Simulation summary

## amorphous Ga-Zn mixed oxide with a molar Ga-to-Zn ratio of 1:5, O atom (bonded to 3 Ga; 2.70 Å from the defect) at an O vacancy (charge 0; the missing O was bonded to 2 Ga and 1 Zn; nearest metals Ga at 1.5 Å, Ga at 1.5 Å, Zn at 2.1 Å, Zn at 3.0 Å and Zn at 3.4 Å)
HSE06 on r2SCAN geometries results
remark: such values missed their lab check; a learned potential made the glass
¹⁷O C_Q: 6.28 MHz

## AlH3(N(CH3)3) adsorbed on Al-terminated Al3Ta(110) precovered with 7.2 Cl per nm², in-plane cell area 1.4 nm²
optB88-vdW//rev-vdW-DF2 results
remark: the same calculation in rev-vdW-DF2 missed its lab check on clean surfaces; the surface itself rearranges; an adsorbed state may be short-lived; the layer has a lower arrangement that the search missed; may include a further rebuilding of the surface
surface binding energy of the adsorbate, Eb (negative if bound): -1.61 eV

## Ga₃AlP₄ in #215, Ta interstitial defect, atomically ordered alloy, growth limit most favourable to defect formation, tantalum chemical potential of -1 eV measured from the element
r2SCAN with HSE06 band edges results
remark: a lower state may be missing; an unsure finite-size correction; not checked against measurements
ΔEf(q = +4) with the Fermi energy at the VBM: 2.84 eV
ΔEf(q = +3) with the Fermi energy at the VBM: 2.91 eV

## tetragonal (P42/nmc) HfO₂ co-doped with 6.25 at.% Ca and 12.5 at.% Ta (cation basis), fully relaxed, single Hf₂₆Ta₄Ca₂O₆₄ SQS
r2SCAN+rVV10 results
remark: this method missed its lab check; the tetragonal cell is distorted, and is tetragonal only on average
ΔE vs. Pca2_1: 48.3 meV per formula unit

## O vacancy with added H near the amorphous La₂O₃/amorphous SiO₂ interface, distance from interface 1 into the amorphous SiO₂: 1.6 Å
DFT-HSE06 results
remark: one site in one model; the passivant doesn't stay bonded at the defect; the defect moves or rebonds away from this site; an unsure charge correction; its depth differs with its charge; this method missed its lab check
E(+3/+1) − EV, with EV of amorphous La₂O₃: 2.64 eV

## a-Ga₂O₃, O atom (bonded to 3 Ga at 1.87 to 2.02 Å), quenched structure 5, no defects
LAK on r2SCAN geometries results
remark: such values missed their lab check; a learned potential made the glass; the sign means little, as η is near 1
¹⁷O C_Q: -2.90 MHz

## bare monoclinic HfO2(001), surface Hf atom (bonded to 4 O and 2 H; 0.8 Å below the adsorbate-free surface's top heavy atom) beside reacted SiHMe3 (split into C3H9Si (on Hf and O) and H (on Hf)), coverage 0.95 per nm²
PBEsol ΔSCF on r2SCAN+rVV10 geometries results
remark: its lab check passed, but had no case like this; the surface is metastable, as it has a lower form; other products may be lower; less sure for a transition metal in a compound
Hf 4f7/2 core-level shift with respect to the substrate line: 0.00 eV

## tetragonal P42/nmc Hf₀.₅Zr₀.₅O₂ with Gd substituting 12.5% of the cation sites and F substituting 6.25% of the anion sites, fully relaxed, single Hf₁₄Zr₁₄Gd₄O₆₀F₄ SQS
r2SCAN+rVV10 results
remark: not checked against measurements
Hill-averaged bulk modulus: 194 GPa
Hill-averaged shear modulus: 64 GPa

## bare Ni(111), ordered monolayer of the alcohol C8H18O (R-OH → RO* + ½ H2, R = octyl), 5.5 molecules per nm², 2 per cell
optB88-vdW on rev-vdW-DF2 geometries results
remark: not checked against measurements; uncertain by about 0.2 μB
FM slab spin moment difference, coated minus uncoated: 0.1 μB per molecule

## PZO in #55, Fe substituting for Pb, 4g Wyckoff position, first coordination shell of 4 oxygen atoms at an average distance of 2.50 Å
r2SCAN with HSE06 band edges results
remark: less sure for a partly filled d or f shell; the host's gap is unsure; this method missed its lab check
transition level ε(+1/+2) measured from the VBM: 0.93 eV
transition level ε(+1/+2) measured down from the CBM: 2.92 eV
transition level ε(0/+1) measured from the VBM: 1.92 eV
transition level ε(0/+1) measured down from the CBM: 1.94 eV
transition level ε(−1/0) measured from the VBM: 3.08 eV
transition level ε(−1/0) measured down from the CBM: 0.77 eV

## Cl_O defect in a-Ga-Zn-O (Ga/Zn = 1/2), per-site values, averaged
HSE06 (relaxed in HSE06) + transition-state theory with r2SCAN prefactors results
remark: a learned potential made the glass; not checked against measurements; a lower hop is often missed; one hop doesn't show how mobile it is
log10 of the Cl jump frequency per second via the lowest-barrier path, q = +1, at 100 °C: -11.5
log10 of the Cl jump frequency per second via the lowest-barrier path, q = +1, at 250 °C: -4.4
log10 of the Cl jump frequency per second via the lowest-barrier path, q = +1, at 400 °C: -0.4

## α-cristobalite SiO₂(101) with a single-silanol density of 4.9 nm⁻², band of the Si-O stretch of OH bonded to Si (mixed with the bend of OH bonded to Hf and Si; bend of OH bonded to Si; the higher in wavenumber of 2 such; one mode per cell) at the reacting site after the step Hf-O-H* + SiH3(NiPr2) → Hf-O-SiH3* + HNiPr2 (earlier: HfCl4 binds at O-H and loses Cl as HCl, then H2O replaces the grafted group's Cl with OH, releasing HCl (three times)), in-plane cell area of 1.6 nm²
rev-vdW-DF2 results
remark: the product may have lower forms
average length of the stretching bonds: 1.629 Å

## TeO₂ (amorphous), reaction Te-O + H2O → Te-OH + H-O of one molecule with one Te-O bond, one representative site, d(Te–O) = 2.13 Å, ∠Te–O–Te = 132°, attacked Te bound to 4 O, leaving O to 2 Te
r2SCAN+rVV10 results
remark: a learned potential made the glass; other bonds change too
zero-point contribution to the precursor-state energy (referenced to the gas-phase molecule and pristine glass): 0.10 eV
zero-point contribution to the energy of reaction (referenced to the isolated molecule and pristine glass): 0.07 eV

## aqueous conversion of [Mn(C6H4O2)(OH)(H2O)3]⁻ (octahedral, sextet, ligand bound by 2 phenolic O) to [Mn(C6H4O2)(OH)(H2O)2]⁻ (trigonal bipyramidal, sextet, ligand bound by 2 phenolic O), balanced by liquid water; ligand, in any protonation state: catecholate
ωB97M-V/SMD//B3LYP-D4 with 12 explicit outer waters and a learned potential's vibrations results
remark: not checked against measurements; unsure by about 10 kJ/mol
standard Gibbs energy change at 25 °C: 10.0 kJ/mol

## a Si dangling bond (backed by two O and one Si) with added F near the interface of SiO2 on Si(001) (model 2), 0.9 Å into the amorphous SiO2 from interface 1
DFT-r2SCAN results
remark: one site in one model; shallow levels aren't counted; a lower structure may be missing
stable defect charge state q from VBM to CBM of Si: 0.00 e

## the reaction SiH(CH3)3* → Si(CH3)3* + H* on Ru(0001) precovered with 11.8 F per nm², 1.02 nm² cell
optB88-vdW//rev-vdW-DF2 results
remark: the same calculation in rev-vdW-DF2 missed its lab check on clean surfaces' barriers; the barrier may be too high, as the path starts above the reactants' lowest state; the clean surface's value is doubtful
difference in gas-referenced transition-state energy between the covered and clean surfaces (covered − clean): 0.51 eV

## non-crystalline In–Ga–Zn oxide with [In]:[Ga]:[Zn] = 2:3:1, Ga atom (with a share of the trapped electrons; neighbours O at 1.86, 1.88 and 1.94 Å; nearest metal In at 3.07 Å; 1.67 Å from the defect) at an O vacancy (charge 0; the missing O was bonded to 2 In and 2 Ga; nearest metals Ga at 1.7 Å, In at 1.9 Å, Ga at 2.6 Å, In at 2.7 Å and Ga at 3.6 Å)
DFT-r2SCAN results
remark: such values missed their lab check; a learned potential made the glass
⁷¹Ga quadrupole coupling constant (C_Q): -7.8 MHz
η (EFG): 0.76

## molybdenum phosphide in #187, Ni diffusing by the vacancy mechanism, Mo-site species + V_Mo pair, chemical-potential range cut off by elemental precipitation or spontaneous vacancies, stability against other compounds not imposed
RPBE on r2SCAN geometries results
remark: the same calculation in r2SCAN missed its lab check; diffusion in real samples may be far faster
Mo-rich activation energy for diffusion via equilibrium vacancies: 5.51 eV
P-rich activation energy for diffusion via equilibrium vacancies: 4.26 eV

## 2H-tungsten diselenide, O substituting for Se neighboring a H interstitial defect, 2H polytype, at the measured lattice, charge +1, C3v symmetry, local vibrational mode: the highest of 4, mainly a stretch of O-H
DFT-HSE06 results
harmonic vibrational frequency: 3705 cm^-1

## Cu(111) (clean surface), C atom (bonded to 3 H and N; one of 6 alike) of intact adsorbed ZrCp(NMe2)3, adsorbed at a surface density of 0.67 × 10¹⁴ per cm²
r2SCAN ΔSCF on r2SCAN+rVV10 geometries results
remark: its lab check passed, but had no case like this
C 1s binding energy (referenced to the Fermi level, calibrated to one measured line): 285.53 eV

## amorphous InGaZnO4 (cooled at 3 K/ps), O vacancy holding one H (charge -1; with two electrons trapped on metals)
DFT-r2SCAN results
remark: not checked against measurements; a learned potential made the glass; without the cell's charged background, about 0.2 eV higher per unit of positive charge; with the core hole its sign may differ; some sites may ionize in a larger cell; some sites include a lasting rearrangement of the glass; most sites are probably less stable than at charge +1
ΔBE(O 1s) (initial state, with defect minus without for the same atoms, mean over O at r ≤ 4 Å from the defect, 29-site average): -0.10 eV
lowest of 29 per-site averages of the initial-state O 1s XPS binding energy shift for oxygen within 4 Å of the defect, with respect to the same atoms in its absence: -0.21 eV
initial-state chemical shift of the O 1s binding energy (average for neighbouring O atoms up to 4 Å from the defect, relative to their own defect-free values, upper end of the range over 29 sites): 0.09 eV

## C₂H₆* → C₂H₅* + H* on Rh(100)
rev-vdW-DF2 results
remark: this method missed its lab check
barrier height from the adsorbed reactant to the transition state: 0.43 eV
saddle-point energy with respect to the gaseous reactant: 0.13 eV

## non-crystalline In–Ga–Zn oxide with [In]:[Ga]:[Zn] = 1:1:2, Ga atom (bonded to 4 O; 3.84 Å from the defect) at an O vacancy (charge +2; the missing O was bonded to 4 Zn; nearest metals Zn at 2.2 Å, Zn at 2.5 Å, Zn at 2.6 Å, Ga at 3.3 Å and Ga at 3.6 Å)
HSE06 on r2SCAN geometries results
remark: such values missed their lab check; a learned potential made the glass
⁷¹Ga quadrupole coupling constant (C_Q): -13.2 MHz

## N diffusion along the Σ5 (210)[001] symmetric tilt grain boundary in bcc W
DFT-PBEsol results
remark: the same calculation in r2SCAN missed its lab check
segregation energy, E_seg, with respect to the most stable bulk site in W (negative for attraction): -2.84 eV